Simulation summary

| Formula | Symmetry | Method | Mean atomic volume [A^3/atom] |
|---|---|---|---|
| Ni2AlCo3 | P3m1 | DFT-r2SCAN | 11.1 |
| Ta6As5P | P-62m | DFT-r2SCAN | 17.1 |